First-principles data

## 4H-SiC (P63mc), W on Si's site, 4H polytype, quasi-cubic (k) Si site, charge +2
DFT-PBEsol results
remark: from a small supercell, whose images affect the defect strongly
d_W–C (4 nearest C): 1.96 Å
harmonic tungsten–carbon stretch constant for the 4 closest carbon atoms: 19.2 eV/Å²